DFT results

Task: estimate the r²SCAN+rVV10 result for Rb6I5Br in C2/m.
Answer: energy above the convex hull 4 meV atom⁻¹, cohesive energy of the solid 2.90 eV atom⁻¹, crystal density 3.60 g/cc and formation energy per atom including spin-orbit coupling -1.740 eV atom⁻¹